First-principles data

a test of r2SCAN's magnetic order (no splitting calculated) gives V3O2F4 (P42/mnm) an average altermagnetic spin splitting (HSE06) of 0.000 eV.